When the reaction GeH4(g) → GeH3* + H* (dissociative adsorption) at the two atoms of one dimer (bare Ge and bare Ge) on clean Ge-terminated Si(001)-(2×1) (2.36 nm² surface cell) is calculated with RPBE//r²SCAN+rVV10 (remark: not checked against measurements), the reactant adsorption energy (negative if bound) is 0.03 eV and the E(product) − E(separated reactants) is -1.03 eV.

When vacancy-mediated Co diffusion in Al$_3$Sc (Pm$\bar{3}$m, cubic) (Al-site substitutional–vacancy pair, vacancy also on the Al site) is calculated with RPBE on r²SCAN geometries, the local magnetic moment on Co in the transition state is 0.77 μ_B.

We ran r2SCAN meta-GGA on fluorine interstitial (F_i) in a-In-Ga-Zn-O with In:Ga:Zn = 1:4:1 (fluoride site at q = -1, F–Ga bond lengths 1.96 and 2.11 Å, Fermi level at the CBM, referenced to ½F$_2$) (remark: a learned potential made the glass; not checked against measurements; one site in one model) and found that its ΔE$_f$ (charge -1) is -3.07 eV.

When the rutile polymorph of TiO$_2$ ((001) thin film strained to match RuO$_2$ in plane, space group P42/mnm, a ≤ b in the ideal rutile setting) is calculated with PBEsol on r²SCAN+rVV10 geometries (remark: not checked against measurements), the mean Ti Born charge Z* parallel to a is 6.56 e, the mean Born effective charge Z*$_{bb}$ of Ti is 6.56 e, the average Born effective charge of Ti along the c axis is 7.50 e, the mean O Born charge Z* parallel to a is -3.28 e, the mean Born effective charge Z*$_{bb}$ of O is -3.28 e and the average Born effective charge of O along the c axis is -3.75 e.